DFT results

Task: estimate the MACE-MPA-0+D3(BJ) (machine-learned potential) result for FeMgZnH6 (space group F-43m).
Answer: bulk modulus 131 GPa

Task: estimate the PET-OMat-S (machine-learned potential) result for Ni2AsSb (space group Cm).
Answer: bulk modulus 114 GPa

Task: estimate the MACE-MPA-0 (machine-learned potential) result for Zn2Mg3O5 (space group Immm).
Answer: bulk modulus 159 GPa

Q: What does GFN1-xTB (tight binding) give for AlGaIn4N6 (space group P3m1)?
A: The bulk modulus is 83 GPa.